First-principles data

NaNiMnO4 in P21/m
functional: r2SCAN+rVV10
net moment: 0.3 μB/atom

KBaCrF6 in P63mc
functional: r2SCAN+U
remark: the magnetic order is undecided
net moment: 0.3 μB/atom